Boltzmann equation in r²SCAN predicts that Cu3Mg2SbO6 (space group R-3c) has a relative coherence contribution to the lattice thermal conductivity at 300 K (BTE, r2SCAN) of 2.78 %, a r2SCAN Boltzmann-transport lattice thermal conductivity anisotropy (highest/lowest direction) at 300 K of 1.23, a smallest eigenvalue of the κL tensor at 300 K (r2SCAN-BTE) of 14.37 W/m·K, a mean ratio of phonon line width to phonon frequency at 300 K (DFT-BTE, r2SCAN) of 1.14 % and an average κL (r2SCAN, 300 K) of 15.5 W/m·K.
Boltzmann equation in r²SCAN predicts that α-Al2S3 has a relative coherence contribution to the lattice thermal conductivity at 300 K (BTE, r2SCAN) of 3.58 %, a r2SCAN Boltzmann-transport lattice thermal conductivity anisotropy (highest/lowest direction) at 300 K of 1.19, a smallest eigenvalue of the κL tensor at 300 K (r2SCAN-BTE) of 6.87 W/m·K, a mean ratio of phonon line width to phonon frequency at 300 K (DFT-BTE, r2SCAN) of 0.83 % and an average κL (r2SCAN, 300 K) of 7.7 W/m·K.